DFT results

[r²SCAN] hexagonal Ba2Zn2SnGe (P-6m2): elastic constant (C11) = 89.0 GPa, elastic constant (C12) = 22.9 GPa, elastic constant (C13) = 23.8 GPa, elastic constant (C33) = 63.9 GPa, elastic constant (C44) = 28.0 GPa
[r²SCAN] monoclinic AlNbO4: elastic constant (C46) = -11.0 GPa
[r²SCAN] monoclinic BaCu6Te6S (P2): bulk modulus = 54 GPa
[HSE06] monoclinic MnIn2AlS6 (C2/c): calculated band gap = 1.21 eV
[r2SCAN+rVV10] rhombohedral RbBiTeSe (R3m): hole mass (in the ab plane) = 1.0 m_e, hole mass (along c) = 3.9 m_e
[r²SCAN] K2TeO4 (Fddd): energy of formation = -1.52 eV/atom
[r2SCAN + SOC] orthorhombic BaP6N12H4 (Fmm2): valence spin splitting = 0.00 meV, conduction spin splitting = 0.00 meV
[r²SCAN] LuNi2B2C (I4/mmm): plasma frequency = 4.77 eV, rms Fermi velocity = 4.03 ×10⁵ m/s, resistivity times mean free path = 9.82 ×10⁻¹⁶ Ω m², lowest plasma frequency = 4.57 eV, highest plasma frequency = 4.87 eV, resistivity times mean free path along best axis = 9.62 ×10⁻¹⁶ Ω m²; vs measured: plasma energy = 4 eV (single crystal)
[r²SCAN] tetragonal Pt7SnP2 (I4/mmm): reflectance (450 nm) = 51 %, reflectance (550 nm) = 55 %, reflectance (633 nm) = 59 %, reflectance (650 nm) = 60 %
[r²SCAN] Na6PdF12 (P-1): electrons per atom (filled shells, Pd 4d) = 7.5, band centre from the valence band top (filled shells, Pd 4d) = -3.61 eV, electrons per atom (filled shells, F 2p) = 5.6, band centre from the valence band top (filled shells, F 2p) = -2.16 eV
[HSE06] tetragonal BaPb3Br4F4 (P4mm): calculated least direct gap = 3.91 eV, calculated band gap with spin-orbit coupling = 3.53 eV, calculated least direct gap with spin-orbit coupling = 3.53 eV
[r2SCAN+rVV10] monoclinic Li3PaSn2Te6 (C2/m): calculated least direct gap with spin-orbit coupling = 0.50 eV
[r2SCAN+rVV10] rhombohedral Rb4La3UTe8 (R-3m): electron mass (in the ab plane) = 0.59 m_e, electron mass (along c) = 0.81 m_e
[r²SCAN] tetragonal Ca2ZnAl7 (P-4m2): reflectance (450 nm) = 68 %, reflectance (550 nm) = 61 %, reflectance (633 nm) = 60 %, reflectance (650 nm) = 59 %
[r²SCAN] monoclinic Mg3PN (P21/m): volume = 17.8 Å³/atom
[r²SCAN] orthorhombic Sc3Mn2PdGe3 (Amm2): energy of formation = -0.80 eV/atom